{"compound": "In2O7Rb2Sc2", "space_group": "P-31m, #162", "method": "DFT (r2SCAN)", "nearest neighbours (In–O) [Å]": 2.03, "nearest neighbours (Sc–O) [Å]": 2.13, "nearest neighbours (Rb–O) [Å]": 3.07}
{"compound": "Ce2Na3Se6Tl", "space_group": "C2/m, #12", "method": "r2SCAN+rVV10", "nearest neighbours (Ce–Se) [Å]": 2.91, "nearest neighbours (Tl–Se) [Å]": 2.93, "nearest neighbours (Na–Se) [Å]": 2.98}